- orthorhombic CoNiSi2 [Pmn21, orthorhombic], neutral Si antisite on the Co site, under -1.5% of biaxial strain in the (100) plane (on the ordered crystal's own axes), 32-atom cell, from the pure elements: MACE-MPA-0 (machine-learned potential) formation enthalpy 1.9 eV
- monoclinic La5YO9 [Cm, monoclinic], neutral vacant O site (site 5 of 9), 30-atom cell, from the pure elements: revPBE (remark: doubtful: it includes the strain energy of another functional's geometry) formation enthalpy 6.3 eV